* BaTiNiP2 (I-4m2), Al at the Ni position, 1 in 5: r²SCAN (remark: doubtful) cell spin magnetic moment 1.093 μ_B
* BaNi4Au8 (I4/mmm), neutral Ni-on-Au antisite (10-fold site), 26-atom cell: r²SCAN average outward breathing displacement of the defect's nearest neighbours -0.086 angstrom, largest atomic shift in the host crystal 0.155 angstrom
* CaCu2Bi2O4Se2 (I4/mmm), neutral vacancy on the Se sublattice, 33-atom cell, from the pure elements: rVV10 E_f 1.41 eV
* ordered Cs1.5Na0.5S (P-4m2): HSE06 volume per atom 40.8 A^3/atom